Simulation summary

Sr2YCoO5 in P21/c by r2SCAN+U -> enthalpy of formation -2.8 eV per atom
Mn2GeSe5 in C2221 by r2SCAN+rVV10 -> enthalpy of formation -0.5 eV per atom
LuYVMnC3 in Cm by r²SCAN -> enthalpy of formation -0.5 eV per atom
L21 Fe2TaGa by r²SCAN -> enthalpy of formation -0.2 eV per atom
FeCoP in P-62m by r²SCAN -> enthalpy of formation -0.4 eV per atom
Co2Ni in Cmcm by r²SCAN -> enthalpy of formation 0.0 eV per atom
V6InSn in Amm2, no spin by r²SCAN -> enthalpy of formation 0.0 eV per atom
Fr2HgO2 in I4/mmm by r²SCAN -> enthalpy of formation -1.1 eV per atom
breyite (CaSiO3) in P-1 by r²SCAN -> enthalpy of formation -3.3 eV per atom [lab value: formation enthalpy = -1635 kJ/mol, or -3.389 eV/atom (triclinic)]
Ni6AlSi in P4/mmm by r²SCAN -> enthalpy of formation -0.4 eV per atom
GeSe2S in P212121 by r²SCAN -> enthalpy of formation -0.2 eV per atom
MgAl2SiO6 in P-1 by r²SCAN -> enthalpy of formation -3.2 eV per atom
Na3Mg3Hf7TaN14 in R3 by r²SCAN -> enthalpy of formation -1.5 eV per atom
ScSn3Bi5 in P4/nmm by r2SCAN+rVV10 -> enthalpy of formation -0.1 eV per atom
ZnAl2Si2 in P-3m1 by r²SCAN -> enthalpy of formation 0.2 eV per atom
Ru2InSb5 in P21/c by r2SCAN+rVV10 -> enthalpy of formation -0.2 eV per atom
TlZr3F13 in P-3m1 by r2SCAN+rVV10 -> enthalpy of formation -3.8 eV per atom
BaSrIn2Se5 in Pca21 by r²SCAN -> enthalpy of formation -1.5 eV per atom
Co2Zn3Sb4 in P-1 by r2SCAN+rVV10 -> enthalpy of formation 0.0 eV per atom
(ClO2F)2·HF in P1 by r2SCAN+rVV10 -> enthalpy of formation -0.6 eV per atom
Ni3Bi2S2 in Pmmn by r2SCAN+rVV10 -> enthalpy of formation -0.3 eV per atom
Fe2O(AsF6)4 in Pmc21 by r2SCAN+U+rVV10 -> enthalpy of formation -2.2 eV per atom
Sb2B4O8(C2O4) in P-1 by r2SCAN+rVV10 -> enthalpy of formation -1.9 eV per atom
MnPdSi in Pnma by r²SCAN -> enthalpy of formation -0.5 eV per atom